When CsCu2Br3 in Cmcm (-0.5% uniaxial strain along [010]) is calculated with r²SCAN, the longest distance from Cs to its first shell of neighbours is 3.841 Å and the mean transverse strain is 0.140 %.

We ran PBE on Cs4HFBr2 in Cmmm, no. 65 ((010) plane strained biaxially by -1.2%) and found that its longest distance from Cs to its first shell of neighbours is 3.051 Å and its strain normal to the (010) plane is 0.999 %.

We ran PBEsol on Cs2Ni3P2I2 in Fmm2 (at 0.5 GPa) and found that its longest distance from Cs to its first shell of neighbours is 3.814 Å and its change in volume is -3.469 %.

We ran PBEsol on the Cs-Ba compound CsBa in C2/m, no. 12 (+0.5% axial strain in the [010] direction) and found that its longest distance from Cs to its first shell of neighbours is 5.174 Å and its mean transverse strain is -0.137 %.

We ran PBE on CsCdClI2 in Pmmm and found that its longest distance from Cs to its first shell of neighbours is 4.487 Å.

We ran PBE on caesium peroxide in Immm, no. 71 (at 4 GPa) and found that its longest distance from Cs to its first shell of neighbours is 3.005 Å and its change in volume is -12.86 %.